Computed values

crystal, symmetry, case, functional, result
CuClI, P-1, "(100)-oriented surface, 12.1 Å thin film", DFT (r2SCAN), calculated energy band gap 0.0 eV
Cu2AgCo2, R3m, "Ni atom occupying a Cu lattice site (Ni_Cu) (next to 6 Co and 6 Cu), 1 out of 14", BEEF-vdW, density of states N(E) averaged over approximately E_F ± 0.4 eV 0.897 states/eV per atom; spin polarization near the Fermi level -67.01 %; total magnetization of the cell 23.35 Bohr magnetons; largest on-site spin moment 1.724 Bohr magnetons